Computed values

Eu2UO5 (space group C2/c) was studied in r²SCAN, where its cell volume per atom equals 16 Å3/atom.

cubic Ra2MgTeO6 (space group Fm-3m) was studied in r²SCAN, where its cell volume per atom equals 14 Å3/atom.